First-principles data

[r²SCAN+rVV10] substrate-free cubic CeO2 film (Fm-3m fluorite phase, (100) orientation, 6 cation layers), O adatoms bound as peroxide, 1 per 29 Å² on each surface (remark: not checked against measurements): average nearest-neighbour bond length in cation plane 1 counted inwards from the surface (mean of upper and lower faces) = 2.296 angstrom, average nearest-neighbour bond length in cation plane 2 counted inwards from the surface (mean of upper and lower faces) = 2.340 angstrom, average nearest-neighbour bond length in cation plane 3 counted inwards from the surface (mean of upper and lower faces) = 2.347 angstrom
[r²SCAN+rVV10] 10-cation-layer free-standing slab of F-43m zinc blende ZnO bounded by (110) faces, 2×2 slab supercell, top and bottom each binding 3 HF per 58 Å² cell, (hkl) in the 4.5 × 4.5 × 4.5 Å setting (remark: not checked against measurements): average nearest-neighbour bond length in cation plane 1 counted inwards from the surface (mean of upper and lower faces) = 2.012 angstrom, average nearest-neighbour bond length in cation plane 2 counted inwards from the surface (mean of upper and lower faces) = 1.966 angstrom, average nearest-neighbour bond length in cation plane 3 counted inwards from the surface (mean of upper and lower faces) = 1.969 angstrom, average nearest-neighbour bond length in cation plane 4 counted inwards from the surface (mean of upper and lower faces) = 1.968 angstrom, average nearest-neighbour bond length in cation plane 5 counted inwards from the surface (mean of upper and lower faces) = 1.969 angstrom